Calculated properties

formula & system & method & remark & ¹⁷O quadrupole coupling constant (C_Q) [MHz] & electric field gradient asymmetry parameter \\
\hline
melt-quenched amorphous InGaZnO$_{4}$ (quench rate 3 K/ps) & O atom (bonded to 1 Ga and 3 Zn; 2.63 Å from the defect) at interstitial H (charge -1; as H on metal; nearest metals Ga at 1.6 Å, Zn at 2.0 Å, Ga at 2.7 Å, Ga at 2.8 Å and Zn at 3.0 Å) & r2SCAN meta-GGA & such values missed their lab check; a learned potential made the glass; usually not the lowest form at this charge & 2.64 & 0.68 \\